We ran hybrid DFT (HSE06) on wolframite-type TaGaO4 ((001) in-plane biaxial strain of -2.4%) and found that its calculated smallest direct gap is 5.431 eV, its energy relative to the unstrained cell is 15.53 meV/atom and its mean in-plane stress, positive in tension is -10.15 GPa.
When MgPSe2Br [#12] is calculated with DFT (PBEsol), the transverse speed of sound in a polycrystal is 2.098 km/s and the elastic Debye temperature is 241.2 K.
We ran hybrid DFT (HSE06) on Au3Ag3Pt2 [#69] and found that its calculated band gap is 0.00 eV.
We ran PET-OMat-S (machine-learned potential) on Cu4PtTi [#216] and found that its longitudinal speed of sound in a polycrystal is 4.771 km/s, its transverse speed of sound in a polycrystal is 2.410 km/s and its elastic Debye temperature is 342.3 K.
When SrBaF4 [#129] (2:2 superlattice) is calculated with DFT (r2SCAN), the density is 4.642 g/cm³, the mean distance to the nearest neighbour is 2.579 Å, the lattice constant a is 4.223 Å, the lattice constant c is 12.07 Å, the mean distance from Sr to its 8 nearest neighbours is 2.544 Å and the mean distance from Ba to its 8 nearest neighbours is 2.648 Å.
We ran AM05 on Ti2SeS [#74] and found that its energy of formation is -1.28 eV/atom.
We ran vdW-DF-C09 on Au2TaMg [#47] and found that its density of states within about 0.2 eV of the Fermi level is 0.574 states/eV per atom and its mean Fermi velocity is 6.585 10⁵ m/s.
When InGaAlSb3 [Cc] is calculated with DFT (r2SCAN), the hole mass (harmonic mean over directions) is 0.105 m_e.